| Compound | Case | Theory | Remark | Binding energy E_b of the hafnium 4f7/2 level with respect to the vacuum level of the surface without adsorbates (calibrated to one measured line) [eV] |
|---|---|---|---|---|
| pristine monoclinic HfO2(001) | surface Hf atom (bonded to 4 O, and to O of the adsorbate; 0.9 Å below the adsorbate-free surface's top heavy atom) beside reacted HCOOH (split into CHO2 (on Hf) and H (on O)), coverage = 0.95/nm2 | r2SCAN ΔSCF on r2SCAN+rVV10 geometries | its lab check passed, but had no case like this; the surface is metastable, as it has a lower form; its calibration, in a metal, may not carry over; other products may be lower; less sure for a transition metal in a compound | 22.25 |